crystalline NbTiN2 on top of a-HfO2, with 7 O/nm² at the interface; r²SCAN (remark: a learned potential made the glass); work function Φ of the detached electrode 6.363 eV